Computed values

| compound | system | functional | remark | result |
|---|---|---|---|---|
| gas-phase EI fragmentation pathway WH2Cl2 + e⁻ → WHCl2 + H⁺ + 2e⁻ | - | r2SCAN-D4//ωB97X-D3(BJ) | not checked against measurements | thermochemical onset at 0 K 16.57 eV |
| (2×1)-reconstructed Si(100) surface with each dimer atom capped by one Cl | surface Si atom (bonded to Cl and 2 Si, and to O of the adsorbate; 1.9 Å below the adsorbate-free surface's top heavy atom) beside reacted benzaldehyde (inserted into a surface Si-Si bond), coverage 0.85 × 10¹⁴ cm⁻² | r2SCAN on r2SCAN+rVV10 geometries | other products may be lower | Bader charge on Si in the ground state 1.50 e; final-state partial charge on Si from Bader analysis, including the charge of the core hole 0.65 e |
| hydrogenated amorphous silicon carbonitride (SiCN:H) with 39% H (modelled as Si36N22C28H54) | reaction Si-CH3 + H2O → Si-OH + CH4 of one molecule with one Si-CH3 bond, at one 1.85 Å bond picked for a low product, with the attacked Si bonded to 2 N and 2 C, and the leaving C to 3 H and 1 Si at angles of 108°, 110° and 114° to the bond, at the transition state | r2SCAN+rVV10 | the glass is a bond-switching model | ν_imag (rest of the glass frozen) 1044 cm⁻¹; Si–C distance (attacked atom to leaving atom) 2.17 angstrom; distance between the attacked Si and the O of the molecule 1.92 angstrom; interatomic distance between the reacting molecule's O and the migrating H 1.18 angstrom; distance between the leaving-group carbon and the transferring hydrogen 1.38 angstrom |
| a-AlF3 | reaction Al* + 3 F* + HCl(g) → Al vacancy + AlF2Cl(g) + HF(g) at a top Al atom (originally bonded to 5 F), 1.39 nm² surface cell | ωB97M-V//r2SCAN+rVV10 | r2SCAN+rVV10 missed its lab check on which materials etch; one site of one small amorphous model | ΔE_overall per atom removed 4.41 eV |
| GaN(10-10), with one F on each top Ga and one H on each top N | surface N atom (bonded to 4 Ga; 2.5 Å below the surface's top heavy atom; one of 6 alike) | PBEsol ΔSCF on r2SCAN+rVV10 geometries | its lab check passed, but had no case like this | N 1s CEBE (vs. vacuum, calibrated to one measured line) 403.99 eV; nitrogen 1s core-electron binding energy shift (ΔCEBE) from the same level in the substrate 0.16 eV |
| normal In-O bond near the amorphous SiO2/amorphous InGaZnO4 interface (model 2) | 0.4 Å into the amorphous SiO2 from interface 1, total charge 0, reaction: among the atoms of In-O + HCl, a step that breaks In-O, In-O and In-O and forms In-O, In-O, In-Cl and Zn-O | HSE06 | one path at one site in one model; a more direct path may be much lower; an end point may not be fully relaxed; may include a change elsewhere in the stack; more than one step, with one saddle converged; not checked against measurements | saddle-point energy relative to the neutral site and HCl at infinite separation 1.67 eV |
| shorted metal-ferroelectric-metal structure of Pca2_1 Hf0.5Zr0.5O2(111) with Ru(0001) as top and bottom electrodes | 6 cation planes thick, ordered alloy, hcp Ru strained to fit the film, abrupt single-domain model, polarization counted from cubic fluorite, with 1/2 N added for each outermost cation at its top interface, polarized toward the top interface, at the interface that the polarization points toward | r2SCAN+rVV10 | not checked against measurements | areal number density of film Hf to electrode Ru contacts 15.5 per nm²; d_min(Hf_film–Ru_electrode) 2.87 angstrom; average Hf(film)–Ru(electrode) contact distance 3.42 angstrom; areal number density of film Zr to electrode Ru contacts 13.3 per nm²; d_min(Zr_film–Ru_electrode) 3.00 angstrom; average Zr(film)–Ru(electrode) contact distance 3.38 angstrom |
| Si dangling bond (three O back bonds) near the SiO2/Si(001) interface (model 4) | 3.3 Å into the amorphous SiO2 from interface 1, total charge 0, reaction: Si• + H2 → Si-H + H | LC-ωPBE | one path at one site in one model; the same calculation in HSE06 missed its lab check | initial-state energy relative to the isolated neutral dangling bond and gas-phase H2 0.14 eV; E_TS relative to neutral DB + H2(g) 0.70 eV; reaction energy for infinitely separated reactants and products 0.26 eV |